Computed values

1. ordered Ta0.5Nb0.5C in P4/mmm, no. 123: r²SCAN enthalpy of formation -0.72 eV atom⁻¹
2. ordered Ta0.75Nb0.25Se2, free-standing 2D crystal: PBEsol (remark: doubtful: it includes the strain energy of another functional's geometry) enthalpy of formation -0.78 eV atom⁻¹